Computed values

## L10 CuAu, (001) biaxial strain, ε = -1%
DFT (PBEsol) results
electronic density of states near the Fermi level (within about 0.2 eV): 0.260 states/eV per atom
average in-plane stress (tensile positive): -1.697 GPa

## InAl2 in I4/mmm
r2SCAN+rVV10 results
electronic density of states near the Fermi level (within about 0.2 eV): 0.416 states/eV per atom